Calculated properties

Sr2SbVO6 in Pm, No. 6, under uniaxial strain of +2% in the [100] direction, other dimensions fixed by DFT (PBE) (remark: doubtful: the k-mesh, or the interpolation on it, may be too coarse) → magnetization M 0.07 μB per atom
cobalt silicide CoSi in Pnma, No. 62 by DFT (PBE) → magnetization M 0.14 μB per atom
GeMn4O7 in P63 by PBE+U → magnetization M 0.00 μB per atom
Na6Li2Ni5O10 in Cm by r2SCAN meta-GGA → magnetization M 0.09 μB per atom
cadmium manganese telluride CdMnTe2 in Cmmm, No. 65, biaxially strained by +1% in the (100) plane by PBE+rVV10L+U → magnetization M 0.00 μB per atom
B2 CoFe in Pm-3m by SCAN → magnetization M 2.42 μB per atom [experimental value: saturation moment per atom = 2.42 μB (ordered alloy)]
MnFePtAl intermetallic in F-43m, No. 216 by RPBE → magnetization M 1.02 μB per atom
MgFeCr4O8 in Imm2, +1.5% uniaxial strain along [100], other dimensions held by r2SCAN meta-GGA → magnetization M 0.29 μB per atom